DFT results

crystal & symmetry & measured & theory & remark & formation enthalpy [eV per atom] \\
\hline
LiMgOs2O6 & R32 & - & MACE-MPA-0 (machine-learned potential) & - & -1.53 \\
SbTaO4 & Pc & - & DFT-PBEsol & - & -2.25 \\
Al3AsSb2 & No. 44 & - & PBE+D3(BJ) & doubtful: it includes the strain energy of another functional's geometry & -0.18 \\
Pt3PdSb8 & No. 148 & - & MACE-MPA-0 (machine-learned potential) & - & -0.44 \\
In6AlGaSe8 & No. 111 & - & PET-OMAD-S (machine-learned potential) & - & -0.48 \\
LaB2O4Cl & No. 2 & - & DFT (r2SCAN) & - & -2.99 \\
RuGeS & No. 31 & - & WC & doubtful: it includes the strain energy of another functional's geometry & -0.50 \\
Sn3SiGe2C2 & No. 156 & - & DFT-PBEsol & - & 0.49 \\
MgCdZn2S4 & No. 160 & - & PBE+D3 & doubtful: it includes the strain energy of another functional's geometry & -0.98 \\
MnNi2Cl6 & No. 12 & - & rev-vdW-DF2 & - & -0.89 \\
γ-tin(II) fluoride & - & SnF2 (monoclinic, C2/c): formation enthalpy = -649 kJ/mol, or -2.24 eV/atom & DFT-PBEsol & - & -2.26 \\
Nb6CdIn & No. 200 & - & TPSS & - & 0.09 \\
TaNbN2 & No. 187 & - & DFT-PBEsol & - & -1.32 \\
LaY7O8H8 & No. 99 & - & DFT (LDA) & doubtful: it includes the strain energy of another functional's geometry & -2.55 \\
3R-WS2 & R3m & WS2 (C7, P63/mmc): formation enthalpy = -259.4 kJ/mol, or -0.8962 eV/atom (298.15 K) & SevenNet-0+D3(BJ) (machine-learned potential) & - & -1.01 \\
SnGeO4 & P2 & - & DFT-PBE & - & -1.45 \\